The (11-20) surface of SiC (P63/mmc) (4.3 Å film) was studied in revPBE (remark: doubtful), where its DOS near EF (about ±0.4 eV) equals 0.441 states/eV per atom.
Al replacing Si (next to 2 Pd, 4 Pt and 2 Si) in monoclinic Pt3PdGeSi3 (Pm) (doped with 16.7% aluminum) was studied in DFT-LDA, where its DOS near EF (about ±0.4 eV) equals 0.253 states/eV per atom.
Within DFT-LDA, Ag2AuSn (P3m1) (remark: doubtful) is found to have a DOS near EF (about ±0.4 eV) of 0.297 states/eV per atom.
PtNi3 (Cmmm) was studied in GGA-PBEsol, where its DOS near EF (about ±0.4 eV) equals 1.475 states/eV per atom, its spin polarization near the Fermi level equals -55.56 % and its highest spin moment of any atom equals 0.799 μ_B.
Within r²SCAN+D3(BJ), orthorhombic TaWN2 (Pmm2) is found to have a DOS near EF (about ±0.4 eV) of 0.378 states/eV per atom.
Within r²SCAN, F replacing N (next to 6 Zr) in triclinic Hf3Zr4N7 (P-1) (sublattice concentration 1/14) is found to have a DOS near EF (about ±0.4 eV) of 0.310 states/eV per atom.
Within GGA-PBEsol, P replacing S (next to 1 Nb and 2 W) in a sheet of NbWS4 (doped with 4.17% phosphorus) is found to have a DOS near EF (about ±0.4 eV) of 0.475 states/eV per atom.
monoclinic TaNbAs2Sb2 (Cm) was studied in GGA-PBEsol (remark: doubtful: the average over energy may be far from the value at the Fermi level itself, and can even change the other way), where its DOS near EF (about ±0.4 eV) equals 0.195 states/eV per atom.
Within GGA-PBEsol, a neutral vacant Ca site in hexagonal CaIn2 (P63/mmc) (simulation box of 36 atoms) is found to have a DOS near EF (about ±0.4 eV) of 0.221 states/eV per atom.
Within r²SCAN+D4, a neutral vacant B site in tetragonal LaBC (I4mm) (simulation box of 24 atoms) is found to have a DOS near EF (about ±0.4 eV) of 0.412 states/eV per atom.
monoclinic AgAl (Pm) (biaxially strained by +1.5% in the (001) plane) was studied in WC (remark: doubtful: the k-mesh, or the interpolation on it, may be too coarse), where its DOS near EF (about ±0.4 eV) equals 0.316 states/eV per atom.
Within GGA-PBE, Ag replacing Pt in trigonal PtCuAl3 (P3m1) (+2% biaxial strain in the (0001) plane, 1/9 doping) (remark: doubtful) is found to have a DOS near EF (about ±0.4 eV) of 0.256 states/eV per atom.
Within GGA-PBEsol, a neutral Co antisite on the Ti site in C15 TiCo2 (Fd-3m) (simulation box of 24 atoms) is found to have a DOS near EF (about ±0.4 eV) of 1.368 states/eV per atom, a spin polarization near the Fermi level of -30.57 %, a M_tot per cell of 11.92 μ_B and a highest spin moment of any atom of 1.380 μ_B.
A neutral Ti vacancy in TiPdGe (P31m) (27-atom cell) was studied in GGA-PBEsol, where its DOS near EF (about ±0.4 eV) equals 0.641 states/eV per atom.
Within GGA-PBEsol, tetragonal KNaInAl (I-4m2) is found to have a DOS near EF (about ±0.4 eV) of 0.206 states/eV per atom and an alloy formation enthalpy from the F-43m parent compounds Na2InAl and K2InAl of 20.05 meV/atom.
Within GGA-PBE, Y substituting for Hf (site 2 of 2) in Hf2ZrTiSi4 (Pm) (under +4.5% of biaxial strain in the (001) plane (on the ordered crystal's own axes), 25% Y) is found to have a DOS near EF (about ±0.4 eV) of 0.374 states/eV per atom.
A neutral vacant Zr site in tetragonal Zr2TiN3 (I4/mmm) (simulation box of 30 atoms) was studied in GGA-PBE, where its DOS near EF (about ±0.4 eV) equals 0.309 states/eV per atom.
Bi replacing Nb in trigonal NbWSe3Te (P3m1) (sublattice concentration 1/4) was studied in PBE+D3(BJ), where its DOS near EF (about ±0.4 eV) equals 0.416 states/eV per atom.
Within GGA-PBE, WC-type tantalum mononitride is found to have a DOS near EF (about ±0.4 eV) of 0.051 states/eV per atom.
Within GGA-PBEsol, MnCoBi3Sb (Pm) is found to have a DOS near EF (about ±0.4 eV) of 0.630 states/eV per atom, a spin polarization near the Fermi level of -13.99 % and a highest spin moment of any atom of 3.522 μ_B.
Within optB88-vdW, hexagonal LiHg3 (P63/mmc) (biaxially strained by +1.2% in the (0001) plane) is found to have a DOS near EF (about ±0.4 eV) of 0.269 states/eV per atom.
Within MS2, B replacing C (site 3 of 4) in rhombohedral GeSi4C4Sn (R3m) (doped with 25% boron) is found to have a DOS near EF (about ±0.4 eV) of 0.118 states/eV per atom.
The neutral C interstitial in monoclinic CuAl7 (P2/m) (simulation box of 32 atoms) was studied in PW91, where its DOS near EF (about ±0.4 eV) equals 0.383 states/eV per atom.
9R Li (R-3m) was studied in vdW-DF-cx, where its DOS near EF (about ±0.4 eV) equals 0.471 states/eV per atom.